| compound | symmetry | case | functional | logarithm of the lithium ion conductivity (or its upper limit) at 600 K with 2% vacancies on the lithium sublattice [log₁₀ of S/cm] | Li diffusion activation energy Ea (2% of Li sites vacant, MD with a DFT-corrected MLIP) [eV] |
|---|---|---|---|---|---|
| Li₂TeO₄ | #15 | element: Li, temperature: 600, vacancies: 2 | PET-MAD corrected by r2SCAN, by classical dynamics | -0.99 | 0.35 |